formula	space group	system	method	remark	result
BiRuO3	R3c	-3.6% biaxial strain in the (0001) plane	PBE	-	lattice parameter a 5.586 Å; c-axis lattice parameter 14.03 Å; density 9.414 g cm⁻³; mean nearest-neighbour distance 2.116 Å; minimum first-shell coordination distance d_min of Ru 2.055 Å; longest Ru bond length in the first coordination shell 2.069 Å
tetragonal AgAu₂N	P4/mmm	-	LDA	doubtful: it includes the strain energy of another functional's geometry	formation energy per atom 0.75 eV atom⁻¹